DFT results

DD-PBE0 on HSE06 geometries run on ordered Hf0.5Zr0.5O2 in Pc, H–Ti defect pair (H_i–Ti_Hf), polar orthorhombic phase, Hf and Zr in alternate (001) planes, charge -3, spin 1, about C1 symmetry, nucleus: Zr with 7 O at 2.07 to 2.34 Å, 3.4 Å from the atom with the most spin (remark: hardly checked against measurements for such a metal; the isotropic part is numerically unsure by about 3 MHz; the isotropic part lacks core polarization) finished: a_iso(⁹¹Zr) = 1.39 MHz
PBEsol on HSE06 geometries run on monoclinic ZrO2 in P2_1/c, Sc–La defect pair (ScZr–LaZr), charge -1, spin 1/2, about C1 symmetry, nucleus: Zr with 7 O at 2.06 to 2.23 Å, 3.11 Å from the atom with the most spin (remark: this charge is never the stable one; the isotropic part is numerically unsure by about 3 MHz; the isotropic part lacks core polarization) finished: a_iso(⁹¹Zr) = 4.74 MHz
r²SCAN on HSE06 geometries run on baddeleyite-type HfO2, Zr–In defect pair (ZrHf–InHf), charge 0, spin 1/2, about C1 symmetry, nucleus: Zr with 7 O at 2.02 to 2.27 Å, part of the defect, 3.87 Å from the atom with the most spin (remark: the isotropic part is numerically unsure by about 3 MHz; the isotropic part lacks core polarization; in a test radical the isotropic part was over 25% off the all-electron value) finished: a_iso(⁹¹Zr) = 0.42 MHz
r²SCAN on HSE06 geometries run on beta-Ga2O3, Zr–Li defect pair (ZrGa–LiGa), charge 0, spin 1/2, on the Ga site with 4 O at a mean 1.84 Å and the Ga site with 6 O at a mean 2.00 Å, about C1 symmetry, nucleus: Zr with 6 O at 1.92 to 2.29 Å, part of the defect, 4.48 Å from the atom with the most spin (remark: the isotropic part is numerically unsure by about 3 MHz; the isotropic part lacks core polarization; in a test radical the isotropic part was over 25% off the all-electron value) finished: a_iso(⁹¹Zr) = -0.49 MHz